Simulation summary

## amorphous In-Ga-Zn oxide (In:Ga:Zn = 3:1:2), In atom (neighbours O at 2.07, 2.09, 2.11, 2.18 and 2.21 Å; nearest metal In at 3.17 Å; 2.94 Å from the defect) at interstitial H (charge +1; as a hydroxyl; nearest metals Zn at 2.2 Å, Ga at 2.5 Å, In at 2.6 Å, In at 2.9 Å and In at 2.9 Å)
HSE06 ΔSCF on r2SCAN geometries results
remark: not checked against measurements; a learned potential made the glass; without the cell's charged background, about 0.2 eV higher per unit of positive charge
In 3d BE shift vs. mean In BE of the defect-free film: 0.05 eV

## Al(CH₃O)Cl adsorbate on Al₃Ta(110), Al-terminated
rev-vdW-DF2 results
remark: this method missed its lab check
formation energy referenced to solid Al and gas-phase CH₄, H₂O, HCl and H₂: -2.26 eV

## gaseous ZrCpCl, name: chloro(cyclopentadienyl)zirconium
ωB97X-D3(BJ) results
shortest Zr–C bond length (central atom to ligand): 2.426 Å
center-to-ligand d_max(Zr–C): 2.517 Å
Zr-Cl internuclear distance: 2.388 Å
Cl–Zr–Cg angle (Cg = Cp ring centroid): 176 degrees

## InGaZnO₄ (amorphous, quench rate = 270 K/ps), O atom (bonded to 3 Ga and 1 Zn; to 3 Ga without the defect; 3.79 Å from the defect) at an O vacancy (charge 0; the missing O was bonded to 1 In, 2 Ga and 1 Zn; nearest metals In at 1.2 Å, Ga at 1.7 Å, Ga at 2.3 Å, Zn at 2.6 Å and In at 3.6 Å)
DFT (r2SCAN) results
remark: such values missed their lab check; a learned potential made the glass
C_Q (e²qQ/h) of ¹⁷O: -4.14 MHz
quadrupolar asymmetry: 0.77

## wurtzite AlN with Ca on 18.8% of the cation sites and compensating vacancies on 6.25% of the N sites, stress-free, one quasi-random Al39Ca9N45 cell
r2SCAN+rVV10 results
crystal volume per cation-sublattice site: 22.60 Å^3
c/a ratio: 1.542
mean u parameter: 0.4086

## lanthanum replacing hafnium paired with a vacancy of oxygen at the 180-degree domain wall on (110) in polar orthorhombic (Pca21) Hf₀.₅Zr₀.₅O₂, with the tetragonal pattern reversed and the polar layers in register, cations ordered in planes that alternate along c, charge +1, defect at (0, 0, 0) and (0.25, -0.25, 0.25) of the non-polar parent's cell, 3-fold O site, one defect per 74 Å² of wall, wall moving with oxygen crossing the cation plane
r2SCAN+rVV10 results
remark: not checked against measurements; depends on the cell's width
activation energy for motion of an equal area of pristine domain wall: 0.245 eV

## amorphous multicomponent oxide with In, Ga and Zn cations in a mole ratio of 1:1:2, O atom (neighbours Ga at 1.84 Å (which has 4 O), Ga at 1.87 Å (5 O), Zn at 2.02 Å (4 O)), undefected host, quenched structure no. 4, broadening width 1 eV, energies corrected to reproduce the experimental peak in ZnO
r2SCAN with half a core hole results
remark: not checked against measurements; a learned potential made the glass
peak absorption cross section at the oxygen K edge (1st peak out of 3): 1.34 Mb
X-ray absorption cross-section σ at the 2nd of 3 O K-edge peaks: 0.94 Mb
σ_peak (O K-edge XAS, peak 3 of 3): 0.68 Mb

## c-[C(CHCH₂)CCHCHCH]* + O* → c-[C(CHCH₂)CCCHCH]* + OH* on Ru(101̄5)
rev-vdW-DF2 results
remark: not checked against measurements
ΔE of reaction with adsorbates at infinite separation: 0.43 eV

## In–Xe pair (neutral atoms, isolated), lowest-energy electronic solution found, vs. two non-interacting atoms
scalar-relativistic ωB97M-V results
remark: not checked against measurements
energy relative to the separated atoms at R = 1.4 Å: 63.02 eV
energy relative to the separated atoms at R = 1.5 Å: 44.39 eV
energy relative to the separated atoms at R = 1.6 Å: 31.57 eV
energy relative to the separated atoms at R = 1.8 Å: 16.22 eV
energy relative to the separated atoms at R = 2 Å: 8.435 eV
energy relative to the separated atoms at R = 2.2 Å: 4.416 eV

## free pair of neutral zirconium atoms, lowest state found, classical two-body scattering using the repulsive portion of V(R), COM collision energy
scalar-relativistic MP2 results
remark: not checked against measurements; far from CCSD(T), as second order isn't enough
diffusion cross-section Q⁽¹⁾ at E = 100 eV: 4.73 Å²
diffusion cross-section Q⁽¹⁾ at E = 300 eV: 3.07 Å²
diffusion cross-section Q⁽¹⁾ at E = 1000 eV: 1.68 Å²

## HF-induced Si–N scission of Si(OSiH₃)₂(OH)-NHSiH₃ (SiON cluster model) in water, plus 3 explicit H2O, etchant conc. 1 M, proceeding associatively
ωB97M-V/SMD//B3LYP-D4 results
remark: this method missed its lab check; the change with temperature is unreliable; ωB97M-V's Si-N barriers are far below those from measured etch rates
ΔG‡ at 80 °C (maximum rise in G from the reactants or any prior minimum): 65.3 kJ/mol
base-10 logarithm of the per-bond Eyring rate in s⁻¹ at 80 °C and an etchant concentration of 1 mol L⁻¹: 3.2

## the gas-phase ion-pair formation e⁻ + CF3CF=CHF → CF3CFCF⁺ (rearranged) + H⁻ + e⁻, parent molecule: (Z)-1,2,3,3,3-pentafluoropropene
CCSD(T)//ωB97X-D3(BJ) results
remark: not checked against measurements
thermodynamic threshold (T = 0 K): 11.82 eV

## amorphous SiO₂ film surface with an areal OH density of 4.1/nm², reaction MoF6 → MoF5* + F* at a full inhibitor layer of acetic acid (bound by AcOH + OH* → C2H3O2* + H2O; 3.4 per nm²), less one molecule per cell,, simulation cell cross-section 1.45 nm²
r2SCAN+rVV10 results
remark: an unconfirmed saddle; one patch of a glass that a learned potential made; the slab has a lower form
Bader partial charge on the reacting Si atom in the transition-state structure: 3.32 e
Bader partial charge on the reacting O atom in the transition-state structure: -1.34 e
Bader partial charge on the reacting Mo atom in the transition-state structure: 3.17 e
Bader partial charge on the reacting F atom in the transition-state structure: -0.84 e

## Mo(110) (clean surface), reaction Ru(tmm)(CO)3 → C7H5O3Ru* + H* (by C-H scission; Ru(tmm)(CO)3 = tricarbonyl(trimethylenemethane)ruthenium) at a full inhibitor layer of pyridine (bound by pyridine → C5H4N* + ½ H2; 4.6 per nm²), less one molecule per cell,, simulation cell cross-section 1.54 nm²
rev-vdW-DF2//r2SCAN+rVV10 results
remark: not checked against measurements; the inhibitors move aside, over an unknown barrier
apparent barrier (transition state vs. separated reactants): 0.78 eV
transition-state energy relative to the adsorbed state: 1.23 eV
ΔETS, inhibited minus uninhibited surface, each at its best site: 5.39 eV
energy of the adsorbed products relative to the separated reactants: -0.37 eV

## wurtzite Al0.67Sc0.33N with La on 8.33% of the cation sites, (0001) film at +1% biaxial strain, one quasi-random Al28Sc16La4N48 cell
DFT (r2SCAN) results
remark: the same calculation in r2SCAN+rVV10 missed its lab check
basal-plane high-frequency permittivity ε∞,11, 3 ∥ c: 5.44
ε∞ parallel to c: 5.58

## Al(CH3CH(CH2)CH3)2Cp adsorbed on Al-terminated γ-TiAl(110)
rev-vdW-DF2 results
remark: some starts fell apart, so it may be short-lived
change in zero-point energy upon adsorption: 0.01 eV
sum of net atomic Bader charges over the adsorbate: -0.69 e
ΔΦ (after minus before adsorption) at one adsorbate per 1.83 nm²: -0.37 eV
upper end of the adsorbate's harmonic vibrational spectrum: 3139 cm-1